## 4H-SiC [P63mc], interstitial Si, 4H polytype, charge -1, spin 1/2, about C1 symmetry, nucleus: C with 4 Si at 1.79 to 1.94 Å, 1.85 Å from the atom with the most spin
PBEsol on HSE06 geometries results
remark: this charge is never the stable one
isotropic HFCC for ¹³C: 17.2 MHz
anisotropic ¹³C HFC A_aniso (A∥ = A_iso + 2A_aniso): 3.12 MHz
net spin within the atom's Voronoi cell: 0.033 electrons